orthorhombic CoNi4 (Immm); PET-OMat-S (machine-learned potential); enthalpy of formation: 0.00 eV atom⁻¹
tetragonal CdNbPt2 (P4/mmm); SCAN+rVV10; enthalpy of formation: -0.68 eV atom⁻¹
monoclinic Pb3Zn3SeTe5 (Cm); LDA (remark: doubtful: it includes the strain energy of another functional's geometry); enthalpy of formation: -0.23 eV atom⁻¹
hexagonal YPtP (P-6m2); r2SCAN; enthalpy of formation: -1.53 eV atom⁻¹
monoclinic Ag2Nb2SeS5 (Cm); LAK (remark: doubtful: it includes the strain energy of another functional's geometry); enthalpy of formation: -0.77 eV atom⁻¹
triclinic NiTa2H12 (P-1); r²SCAN+rVV10; enthalpy of formation: 0.13 eV atom⁻¹
orthorhombic CsMg3CdAs3 (Pmm2); r²SCAN+D3(BJ); enthalpy of formation: -0.71 eV atom⁻¹
tetragonal Na3TaSe4 (I-42m); PBEsol; enthalpy of formation: -0.88 eV atom⁻¹
Cu2GaAlS4 (I-4); HSE06 (remark: doubtful: it includes the strain energy of another functional's geometry); enthalpy of formation: -0.84 eV atom⁻¹
rhombohedral Y2Hf2Ir3 (R-3m); HSE06 (remark: doubtful: it includes the strain energy of another functional's geometry); enthalpy of formation: -1.08 eV atom⁻¹
trigonal Pt2Ni3Si4 (P3m1); mBEEF; enthalpy of formation: -0.33 eV atom⁻¹
orthorhombic Lu2ZnSi2 (Immm); HSE06; enthalpy of formation: -0.65 eV atom⁻¹
Pd6NiAl (P4/mmm); PBEsol; enthalpy of formation: -0.30 eV atom⁻¹
MnNiAl2 (P4/mmm); r2SCAN; enthalpy of formation: -0.50 eV atom⁻¹
Ti3Rh5Al4 (Pmm2); BEEF-vdW (remark: doubtful: it includes the strain energy of another functional's geometry); enthalpy of formation: -0.75 eV atom⁻¹
rhombohedral TaNbTe4 (R3m); r2SCAN (remark: doubtful: it includes the strain energy of another functional's geometry); enthalpy of formation: -0.45 eV atom⁻¹